Simulation summary

1. Mn$_2$Rh$_3$Ge, (010) slab, approximately 13 Å thick, indexed in the unit cell of the ordered structure: HSE net magnetic moment μ 1.6 μB per atom
2. LiNbCoAl (#216): HSE calculated electronic band gap 1.0 eV
3. Cs$_2$AsTe$_3$ (#14): DD-RSH-CAM calculated widest gap in the density of states around E$_F$ 1.705 eV, calculated E$_{LUMO}$ − E$_{HOMO}$ 1.705 eV
4. Ru2CuO6 (P42/mnm), (100) surface, 6.7 Å film: r²SCAN γ$_{surf}$ 1.3 J/m²
5. Sc$_3$P$_2$ (#62), Sb incorporated on the P sublattice (SbP) (7-fold site), 1 out of 16: GGA-PBEsol mean density of states in a window of roughly ±0.4 eV centred on E$_F$ 0.764 states/eV per atom
6. ordered W$_{0.5}$Mo$_{0.5}$S$_{0.5}$Se$_{1.5}$ (#11), two-dimensional (2D) nanosheet, 4 monolayers: r²SCAN+D3(BJ)-ATM ionization energy 5.0 eV
7. HfZr$_4$MoN$_6$ (#6), neutral N vacancy (VN) (next to 1 Hf and 5 Zr), 24-atom host supercell, chemical potentials taken from the elemental phases: r²SCAN formation energy 3.6 eV
8. W$_3$Ru$_3$Pt$_2$ (#47), neutral Ru-on-W antisite (RuW) (next to 4 Pt, 4 Ru and 4 W), 32-atom host supercell, chemical potentials taken from the elemental phases: r²SCAN formation energy -0.1 eV
9. Hf$_2$SnSe$_6$ (#162), two-dimensional (2D) nanosheet, 2 monolayers: HSE06+D3 calculated minimum direct energy gap 1.356 eV
10. MoIr$_6$Rh (#187), neutral Rh-on-Ir antisite (RhIr) (site 2 of 2), 24-atom simulation cell: r²SCAN mean outward relaxation of the nearest neighbours around the defect 0.001 Å, largest displacement magnitude among host-lattice atoms 0.006 Å
11. ordered LaRuIrAs$_{0.5}$P$_{1.5}$ (#5): HSE calculated electronic band gap 0.0 eV
12. Ga(010) (#63), 16.0 Å thin film: LDA+SOC electron work function 4.5 eV [observed: Ga (Cmce): work function = 4.12 eV (photoelectric)]